1. methylated amorphous SiO2 (a model of SiOCH), with 2.8 Si-CH3 and 1.4 OH per nm², reaction O-H* + SiH3Cl → O-SiH2Cl* + H2, 1.45 nm² cell, gas at 10 Pa: transition-state theory on HSE06-D3(BJ)//r2SCAN+rVV10 (remark: r2SCAN+rVV10 missed its lab check on sticking probabilities; one patch of a glass that a learned potential made; the slab may have a lower form; with estimated vibrations) log10 of the first-order rate constant for reaction of the adsorbed species, in s⁻¹, at 250 °C -2.7